amorphous In-Ga mixed oxide with a molar In-to-Ga ratio of 1:5, H atom (neighbours Ga at 1.57 Å (which has 3 O), Ga at 1.76 Å (4 O); nearest O at 2.29 and 2.52 Å) at an O vacancy holding one H (charge 0; as H on metal; the missing O was bonded to 3 Ga; nearest metals Ga at 1.7 Å, Ga at 1.8 Å, Ga at 2.2 Å, Ga at 3.4 Å and Ga at 3.5 Å)
functional: LAK on r²SCAN geometries
remark: a learned potential made the glass; it may ionize in a larger cell; this form is never the stable one in HSE06
atomic s spin population ρs in the PAW sphere: 0.003 electrons

AlRu (space group Pm-3m, cubic), randomly placed Ru atoms on Al sites, 6.1 per 100 lattice sites, or 12% of the Al sites, atoms at rest, averaged over directions
functional: PBEsol + Kubo-Greenwood
remark: not checked against measurements; run without spin, though such a defect may be magnetic
residual electrical resistivity: 53.0 μΩ-cm
residual electrical resistivity normalized by defect concentration: 8.6 μΩ cm per % of sites